First-principles data

Within r2SCAN on HSE06 geometries, a nearest-neighbor B_Ga–Vac_Ga pair in wurtzite gallium nitride (charge -2, spin 1/2, about C1 symmetry, nucleus: N with 1 B at 1.66 Å and 3 Ga at 1.99 to 2.00 Å, 2.5 Å from the atom with the most spin) is found to have a ¹⁴N nuclear quadrupole coupling constant of 0.78 MHz and an atomic spin population (Voronoi partitioning) of 0.073 electrons. the dissociation of adsorbed MoOCl4 into adsorbed MoCl4 and O on NH-precovered Mo(110) (5.3 NH per nm²) (1.12 nm² surface supercell) was studied in harmonic transition-state theory on RPBE//rev-vdW-DF2 (remark: the layer rearranges into a higher form than its reference, and a lower one may exist; may be too fast, as any rise to the separated fragments isn't counted), where its base-10 logarithm of the reaction probability per incident gas molecule at 300 °C, if not blocked by the layer equals 0.0.